Computed values

In4TeSeS2, sheet by BLYP (remark: doubtful) → IP 5.88 eV
SrPbNd4O8 (space group Amm2), +1.5% biaxial strain in the (010) plane by HSE06 hybrid DFT → magnetic moment 0.86 μB/atom
O5 Sn1 W1 (space group Cc), -1% uniaxial strain along [010] by r2SCAN meta-GGA → first-shell Sn bond distance (max.) 2.241 Å, ⟨ε_⊥⟩ 0.267 %
Ga1 In1 S1 Se1 (space group Pm), -0.75% uniaxial strain along [100] by PBE+D3(BJ) → first-shell Se bond distance (max.) 2.618 Å, ⟨ε_⊥⟩ 0.194 %
Pb5 S4 Te1 (space group I4/m) by DFT-LDA → atomic volume 26.1 Å³/atom
zinc-blende gallium(III) phosphide (space group F-43m), +2% biaxial strain in the (110) plane by GFN1-xTB (tight binding) → lowest zone-center optical phonon frequency (negative if imaginary) 276.4 cm⁻¹
lanthanum oxytelluride (La2O2Te) (space group I4/mmm), -2% biaxial strain in the (001) plane by GGA-PBE → strain energy E_s 9.411 meV atom⁻¹, average in-plane stress (tensile positive) -3.328 GPa
Al3 Ga1 N4 (space group P3m1) by DFT-LDA → lowest zone-center optical phonon frequency (negative if imaginary) 131.7 cm⁻¹